First-principles data

Within r²SCAN, the N$_{\mathrm{O}}$–V$_{\mathrm{O}}$ center in C-type scandium oxide (charge +1, atom: Sc with 1 N at 1.99 Å and 4 O at 2.02 to 2.14 Å, 2.0 Å from the defect) is found to have a net Bader charge on Sc in the ground state of 1.93 e and a Sc Bader charge variation ΔQ with respect to the perfect lattice of -0.14 e.
Within r2SCAN+rVV10, one Sc atom on free-standing pristine monolayer 1T-ZrS2 (where it lands) is found to have a Bader effective charge of Sc, positive for electron loss of 1.66 e, a d$_{min}$(Sc–S) of 2.38 angstrom and a d$_{min}$(Sc–Zr) of 3.43 angstrom.
Sc_Zn at the PSF on the (11$\bar{2}$0) plane in zinc oxide (P6$_{3}$mc, No. 186) (R = 1/2[1$\bar{1}$01], q = +1) was studied in r²SCAN, where its Bader charge on Sc at the site closest to the fault plane equals 2.03 e, its d$_{min}$(Sc–X) at the site nearest the fault plane, X = any neighboring atom equals 1.983 angstrom, its net atomic charge of Sc from Bader analysis, far from the fault equals 2.03 e and its distance between Sc and its closest neighboring atom, far from the fault equals 1.987 angstrom.